crystal, space group, system, theory, remark, result
alpha-cristobalite SiO₂ (101) surface carrying 4.9 × 10¹⁴ single silanols/cm², -, "band of the bend of OH bonded to Si (mixed with the Si-O stretch of OH bonded to Si; motion of the slab's own bonds; the 2nd highest in wavenumber of 3 such; one mode per cell) at the reacting site after the step Hf-O-H* + ZnEt2 → Hf-O-ZnEt* + C2H6 (earlier: HfCl4 binds at O-H and loses Cl as HCl, then H2O replaces the grafted group's Cl with OH, releasing HCl (three times)), in-plane cell area of 1.6 nm²", rev-vdW-DF2, not checked against measurements; the product may have lower forms, IR intensity per cell from the dynamic dipole normal to the surface 86 km/mol
isolated Sb adatom at the A-type step (square microfacet) of Ru(0001), -, -, transition-state theory on r2SCAN+rVV10 with PBEsol's prefactor, this method missed its lab check on barriers; the slab's magnetism may be an artefact, rate constant k(25 °C) per path for hops along the step's lower edge 140 s⁻¹; rate constant k(100 °C) per path for hops along the step's lower edge 17000 s⁻¹; rate constant k(250 °C) per path for hops along the step's lower edge 4e+06 s⁻¹; rate constant k(400 °C) per path for hops along the step's lower edge 8.3e+07 s⁻¹
pristine Al(111), -, "band of the symmetric C-H stretch of CH3 bonded to Si (3 modes per cell) at the reacting site before the step SiMe3* → SiMe2* + Me* (earlier: SiMe3(NMe2) dissociates at its bond to NMe2), in-plane cell area of 1.1 nm²", r2SCAN+rVV10, such values missed their lab check in r2SCAN+rVV10, harmonic frequency ω of the band's lowest-frequency mode 2984 cm-1; harmonic wavenumber of the highest mode in the band 3002 cm-1
Hf-site Ti near the a-HfO₂/a-InGaZn₄O₇ interface, -, "a-HfO₂ side of interface 1, 0.7 Å in, bonded to 5 O, EF = E_VBM of amorphous InGaZn₄O₇, against elemental hcp Ti and hcp Hf", HISS, one site in one model; a hybrid's energy for a metal is a doubtful reference; not checked against measurements, formation energy for a defect charge of 0 0.78 eV
amorphous indium gallium zinc oxide with an atomic ratio of In:Ga:Zn = 4:1:1, -, "In atom (bonded to 5 O at 2.08 to 2.27 Å), quenched structure 5, no defects", r2SCAN with semicore states, "such values missed their lab check, which had only other elements; a learned potential made the glass", ¹¹⁵In NMR quadrupolar coupling parameter C_Q -272 MHz
amorphous In-Ga-Zn oxide (In:Ga:Zn = 3:1:1), -, "O atom (bonded to 1 In and 3 Zn; 2.62 Å from the defect) at interstitial H (charge -1; as H on metal; nearest metals Zn at 1.6 Å, In at 1.9 Å, In at 2.3 Å, Zn at 3.0 Å and Zn at 3.5 Å)", HSE06 on r2SCAN geometries, such values missed their lab check; a learned potential made the glass; usually not the lowest form at this charge, electric quadrupole coupling constant C_Q of the O-17 nucleus 0.64 MHz
free-standing (100) slab of polar orthorhombic (Pca21) HfO₂ with 6 cation layers, -, "polar axis c, 1×2 cell, bare, doped with 1 La for Hf and 1 F for O per 51 Å² cell, dopants in the middle layers", r2SCAN+rVV10, not checked against measurements, shortest La–F distance 2.53 Å; average change in bond vectors far from the dopants 0.06 Å
β-Si₃N₄, P6₃/m, "C_Si-Ti_Si pair, charge +1, spin 1/2, about C1 symmetry, nucleus: N with 3 Si at 1.74 to 1.75 Å, 2.81 Å from the atom with the most spin", DD-PBE0 on HSE06 geometries, -, isotropic hyperfine parameter A_iso of ¹⁴N 5.51 MHz; ¹⁴N anisotropic hyperfine constant b (A∥ = a + 2b) 3.41 MHz; ¹⁴N NQCC -1.93 MHz; local spin population from Voronoi analysis 0.058 electrons
"SiH₂(GeH₃)-H cluster modelling SiGe, with its Si-H bond oxidized by CH3C(O)OOH + HF in aqueous solution", -, "stepwise oxidation mechanism, with 3 additional explicit waters, etchant as a preformed complex at 1 M", PBE0-D3(BJ)/SMD//B3LYP-D4, this method missed its lab check; the change with temperature is unreliable, log10(k_Eyring/s⁻¹) per bond at 80 °C with 1 mol/L pre-associated etchant -6.4
"Si(100)-2×1 surface saturated with H–Si–Si–OH dimers, all oriented the same way within a row", -, "N atom (in a molecule with no bond to the surface; bonded to 3 C; accepting an H bond from O) of intact adsorbed NEt3, 0.85 nm⁻² coverage", r2SCAN on r2SCAN+rVV10 geometries, "the surface is metastable, as it has a lower form", "N Bader charge (ground state) -1.11 e; N Bader charge (core-hole state, incl. hole charge) -1.13 e; adsorbate Bader electron gain in the core-hole state (overstates charge transfer) 0.13"
a shorted capacitor of polar (Pca21) Hf0.5Zr0.5O2 (001) between W(110) electrodes, -, "8 cation planes thick, ordered alloy, bcc W strained to fit the film, abrupt single-domain model, polarization counted from cubic fluorite, with La in place of all the outermost cations and 1/2 O removed for each outermost cation at its top interface, at the bottom electrode", PBEsol with a finer k-mesh on r2SCAN+rVV10 geometries, the same calculation in r2SCAN+rVV10 missed its lab check; includes any change in the interface's bonding, Φn(P away from electrode) − Φn(P toward electrode) -0.42 eV
V_O with added H near the a-HfO₂/a-Al₂O₃ interface, -, "in the amorphous Al₂O₃, 5.0 Å away from interface 1", HSE06, one site in one model; not checked against measurements, "binding energy relative to interstitial H 4.6 Å into amorphous Al₂O₃, bound positive, Fermi level at the amorphous HfO₂ conduction band edge -0.08 eV"
gallium nitride (GaN), -, "Ce_Ga defect, q = +1, defect density 1×10²⁰ cm⁻³, without phonon-carrier scattering", PBEsol (partly with r2SCAN force constants) + T-matrix and Boltzmann transport, the same calculation in r2SCAN missed its lab check on dopants that give free carriers, average defect scattering rate of 1 THz phonons from mass contrast alone 0.054 ns⁻¹; average defect scattering rate of 1.5 THz phonons from mass contrast alone 0.32 ns⁻¹; average defect scattering rate of 2 THz phonons from mass contrast alone 1.3 ns⁻¹; average defect scattering rate of 3 THz phonons from mass contrast alone 17 ns⁻¹; average defect scattering rate of 4 THz phonons from mass contrast alone 66 ns⁻¹; average defect scattering rate of 6 THz phonons from mass contrast alone 24 ns⁻¹
C vacancy with added 2 H near the interface of nitrided SiO2 on the polar faces of 4H-SiC, -, "d = 3.8 Å into 4H-SiC, interface 1, 4H-SiC (0001) (Si face)/nitrided SiO₂", r2SCAN, one site in one model; not checked against measurements, binding energy (positive if bound) relative to 2 separate atoms of interstitial H 4.9 Å into the 4H-SiC (Fermi level at the VBM of 4H-SiC) 2.32 eV; binding energy (positive if bound) relative to 2 separate atoms of interstitial H 4.9 Å into the 4H-SiC (Fermi level at mid-gap of 4H-SiC) 4.92 eV; binding energy (positive if bound) relative to 2 separate atoms of interstitial H 4.9 Å into the 4H-SiC (Fermi level at the CBM of 4H-SiC) 1.78 eV
the reaction SiH3Cl* → SiH3* + Cl* on Si-terminated CoSi2(111) precovered with 0.7 iPr-dad per nm², -, "1.49 nm² cell, iPr-dad: 1,4-diisopropyl-1,4-diazabutadiene", optB88-vdW//rev-vdW-DF2, the same calculation in rev-vdW-DF2 missed its lab check on clean surfaces' barriers; the clean surface's cell may differ in width; it binds differently on the clean surface, "TS energy shift, covered minus clean surface, gas-referenced -0.06 eV"
amorphous indium gallium zinc oxide with an atomic ratio of In:Ga:Zn = 10:1:1, -, "13 non-hydroxyl O atoms (those within 4 Å of the defect) at interstitial H (charge +1; as a hydroxyl; nearest metals Zn at 2.5 Å, In at 2.8 Å, In at 2.9 Å, In at 2.9 Å and In at 3.0 Å)", r2SCAN, "not checked against measurements; a learned potential made the glass; without the cell's charged background, about 0.2 eV higher per unit of positive charge", average defect-induced change in the initial-state O 1s binding energy of the same atoms 0.11 eV